formula	symmetry	system	functional	theoretical direct band gap [eV]
MgPb2S2Se	I4/mmm, no. 139	under an applied pressure of 4 GPa	r2SCAN50	3.450